Computed values

Calculations on a nearest-neighbor Cu<sub>Zn</sub>–In<sub>Zn</sub> pair in wurtzite zinc monoxide (lowest-energy configuration for each charge state) with HSE06 hybrid DFT (remark: a doubtful electronic state; its two charges lie on unlike sites or axes; not checked against measurements) yield a thermodynamic transition level ε(+1/0) relative to the valence band maximum at a hydrostatic volumetric strain of -1.5% of 2.317 eV, a thermodynamic transition level ε(+1/0) relative to the valence band maximum at a hydrostatic volumetric strain of +1.5% of 2.308 eV, a CTL (+1/0) referenced to the valence band edge, +2% in-plane biaxial strain on (001) of 2.298 eV, an ε(+1/0) − E<sub>VBM</sub> for the lowest-energy orientation under [100] uniaxial stress at -1% strain of 2.301 eV and an ε(+1/0) − E<sub>VBM</sub> for the lowest-energy orientation under [100] uniaxial stress at +1% strain of 2.307 eV. Calculations on B<sub>Zr</sub> in zircon (ZrSiO<sub>4</sub>) (Δμ<sub>i</sub> = 0 for all elements, relative to the elemental phases) with rev-vdW-DF2 with HSE06 band edges (remark: not checked against measurements) yield a formation energy (E<sub>F</sub> = E<sub>g</sub>/2) of 7.97 eV and a most stable charge state with the Fermi level at midgap of -1 e. Calculations on gaseous HfCp(NMe2) (name: (cyclopentadienyl)(dimethylamido)hafnium) with binary-encounter-Bethe (BEB) theory on G0W0 levels//ωB97X-D3(BJ) (remark: not checked against measurements; spin-contaminated) yield a total electron-impact ionization cross section Q<sub>ion</sub>(50 eV) of 26.9 Å², a total electron-impact ionization cross section Q<sub>ion</sub>(70 eV) of 27.6 Å², a total electron-impact ionization cross section Q<sub>ion</sub>(100 eV) of 26.3 Å², a total electron-impact ionization cross section Q<sub>ion</sub>(200 eV) of 20.3 Å², a total electron-impact ionization cross section Q<sub>ion</sub>(500 eV) of 11.7 Å² and a total electron-impact ionization cross section Q<sub>ion</sub>(1000 eV) of 7.05 Å². With GGA-PBEsol, we obtain for the band of the C-C stretch of CH bonded to two C (mixed with the Si-C stretch of C bonded to two C and Si; bend of CH bonded to two C; the 4th highest in wavenumber of 4 such; one mode per cell) at the reacting site after the step Si-H* + SiPh(OMe)3 → Si-SiPh(OMe)2* + MeOH on H-terminated Si(100)-(2×1) (one H per dimer atom) (lateral cell size 1.2 nm²) (remark: the product may have lower forms) a harm. freq. of 1106 1/cm. Calculations on gaseous GeMe3(SiH3) (name: trimethyl(silyl)germane) with binary-encounter-Bethe (BEB) theory on G0W0 levels//ωB97X-D3(BJ) (remark: not checked against measurements) yield an electron kinetic energy at the ionisation cross-section peak (E<sub>peak</sub>) of 64 eV. With ωB97M-V/SMD//B3LYP-D4, we obtain for the Zr–O bond-breaking reaction with two HF in aqueous etching of ZrO<sub>2</sub>, modeled by the Zr(OH)<sub>3</sub>-OZr(OH)<sub>3</sub> cluster (extra explicit H2O: 3, etchant: 1 mol/L, preassociated, pathway: metal binds incoming ligand first) (remark: this method missed its lab check; the vibrations don't confirm a saddle; includes the metal's uptake of water; the metal may hold too few waters; forms with a further bridge, which can be much lower, were left out) an electronic energy of TS2 (H transfer) relative to the separated reactants of -191.7 kJ/mol. Calculations on the reaction Hf(NH2)CpCl* + H* → Hf(NH2)(Cp)* + HCl* on Hf/N-terminated HfN(100) with harmonic transition-state theory on rev-vdW-DF2 (remark: this method missed its lab check on barriers; freeing the products takes more than this barrier; probably too high; only an estimate, as no saddle converged; a reactant or product has no intact minimum) yield a log10(k<sub>f</sub>/s⁻¹) at 200 °C, per site at unit coverages of -15.3, a log10(k<sub>f</sub>/s⁻¹) at 300 °C, per site at unit coverages of -10.1 and a log10(k<sub>f</sub>/s⁻¹) at 400 °C, per site at unit coverages of -6.5. Calculations on the fragmentation of adsorbed SiHCl<sub>3</sub> into adsorbed SiHCl<sub>2</sub> and one chlorine adatom on the Si-terminated (111) face of C54 TiSi<sub>2</sub> precovered with iodine at an areal density of 5.9 atoms/nm² (simulation cell of 1.36 nm² in the surface plane) with r2SCAN+rVV10//rev-vdW-DF2 (remark: the same calculation in rev-vdW-DF2 missed its lab check on clean surfaces' barriers; the layer has a lower arrangement that the search missed; the surface itself rearranges; only an estimate, as no saddle converged) yield an activation energy (E<sub>a</sub>) relative to the adsorbed reactant state of 1.88 eV and a transition-state energy referenced to the vapour-phase reactant of 1.53 eV. With r2SCAN with a full core hole, we obtain for an O atom (neighbours Ga at 1.88 Å (which has 4 O), Zn at 2.07 Å (4 O), Zn at 2.10 Å (4 O), In at 2.17 Å (6 O)) in In-Ga-Zn oxide (amorphous, 2:1:3 metal atomic ratio) (non-defective cell, melt-quench realization 2, spectrum broadened by 1 eV, photon energies calibrated using the experimental ZnO peak) (remark: such values missed their lab check; a learned potential made the glass) an onset energy of the oxygen K-edge NEXAFS spectrum at the 0.25 Mb level of 532.37 eV, an O K-edge XAS centroid (528–548 eV) of 538.47 eV, a position of the 1st of 4 absorption peaks at the O K edge of 534.3 eV, an O K-edge absorption peak energy (2nd of 4 peaks) of 535.5 eV, an O K-edge photoabsorption peak location (no. 3 of 4) of 537.6 eV and a position of the 4th of 4 absorption peaks at the O K edge of 545.1 eV. With r2SCAN molecular dynamics, we obtain for the recoil ejection of SiF2(OH) from the surface of α-cristobalite SiO2(101) with 4.9 F per nm², then modified (added HF: 3.7 per nm²) (kick along the outward normal to the group SiF2(OH) as a whole, which has 1 Si-O bond to the surface and whose Si lies 1.03 Å below the highest atom, 1.63 nm² cell at 0 K, one trajectory after a recoil of 13.49 eV) a normal translational energy of SiF<sub>2</sub>(OH) at t = 124.43 fs of 0.86 eV. Calculations on reacted SiH2I2 (split into H2ISi (on O) and I (on In)) on clean bixbyite In<sub>2</sub>O<sub>3</sub>(111) surface (surface coverage 0.56 nm⁻²) with r2SCAN on r2SCAN+rVV10 geometries (remark: other products may be lower) yield an adsorbate-induced vacuum level shift relative to the adsorbate-free surface of -0.14 eV. With LC-ωPBE-D3(BJ)/SMD//B3LYP-D4 with no outer waters, we obtain for the aqueous conversion of [Ca(C6H5O7)(OH)(H2O)3]²⁻ (distorted capped trigonal prismatic, singlet, ligand bound by 1 alcohol OH and 2 carboxyl O, protonated at coordinated alcohol O) to [Ca(C6H4O7)(H2O)5]²⁻ (capped trigonal prismatic, singlet, ligand bound by 1 alcohol O and 1 carboxyl O) (balanced by liquid water; ligand, in any protonation state: citrate) (remark: not checked against measurements) a standard-state Gibbs free energy change (25 °C) of 34.0 kJ/mol.